When the gas-phase dissociative ionization e⁻ + AlH3(py) → AlH3 + pyridine⁺ + 2 e⁻ (py: pyridine) is calculated with CCSD(T)//ωB97X-D3(BJ) (remark: not checked against measurements), the thermochemical threshold energy at 0 K is 10.46 eV.
When the gas-phase dissociative ionization e⁻ + H2O2 → HO2⁺ + H + 2 e⁻ (parent molecule: hydrogen peroxide) is calculated with CCSD(T)//ωB97X-D3(BJ), the thermochemical threshold energy at 0 K is 14.98 eV.
When the gas-phase electron-impact dissociative ionization Rh(CO)(NH3) + e⁻ → CO⁺ + Rh(NH3) + 2e⁻ is calculated with PBE0-D3(BJ)//ωB97X-D3(BJ) (remark: not checked against measurements), the thermochemical threshold energy at 0 K is 16.75 eV.
We ran CCSD(T)//ωB97X-D3(BJ) on Rh(PF3)⁺ formation from gas-phase RhH(PF3) (e⁻ + RhH(PF3) → Rh(PF3)⁺ + H + 2e⁻) (remark: not checked against measurements) and found that its thermochemical threshold energy at 0 K is 10.74 eV.